According to optB88-vdW on rev-vdW-DF2 geometries, an ordered monolayer of the amine C10H6F17N (R-NH2 → RNH2*, R = 1H,1H,2H,2H-perfluorodecyl) on pristine (001) facet of monoclinic-phase WO3 (remark: this kind of calculation missed its lab check) has a grafting density σ with the lower energy per molecule (tested at 1.84 and 3.69) of 1.84 molecules/nm².

At the r²SCAN+rVV10//rev-vdW-DF2 level, the reaction CHCCC* → CHC* + C2* on Al-terminated Al3Ta(110) (remark: the same calculation in rev-vdW-DF2 missed its lab check) shows an activation energy from the adsorbed reactant of 1.77 eV.